First-principles data

| crystal | space group | functional | remark | result | experimental value |
|---|---|---|---|---|---|
| CdPb3S2Se2 | R-3m | HSE06 | - | calculated band gap 0.99 eV | - |
| Ga2CoNb | P4/mmm | AM05 | - | magnetic moment 0.07 μB/atom | - |
| AgScSi | P-6m2 | optB88-vdW | - | density of states within about 0.2 eV of the Fermi level 0.513 states/eV per atom; mean Fermi velocity 4.639 10⁵ m/s | - |
| ordered K0.5Na0.5NbO3 | R3m | PBEsol | doubtful: two programs disagree under PBEsol | static dielectric constant 60.7 | K0.5Na0.5NbO3 (alloy, perovskite, Amm2): static permittivity = 500 (ceramic, 298 K, hot pressed) |
| SnZr3O8 | Cm | HSE06 | - | mean distance from Sn to its 6 nearest neighbours 2.082 Å; mean distance from Zr to its 6 nearest neighbours 2.115 Å | - |
| TiW2Ta3 | P3m1 | LDA | - | density of states within about 0.2 eV of the Fermi level 1.054 states/eV per atom | - |
| Ga2InCo3Sc6 | Cmmm | PBEsol | - | bulk modulus 98 GPa | - |
| YRhSi | P4/nmm | HSE06 | - | volume 18.8 Å³/atom | - |